First-principles data

Compound & Symmetry & Functional & Remark & ΔE_mix vs. P21/c RbBSe3 and P21/c RbBS3 [meV atom⁻¹] \\
\hline
Rb4B4Se5S7 & P1 & PW91 & doubtful: it includes the strain energy of another functional's geometry & -7.626 \\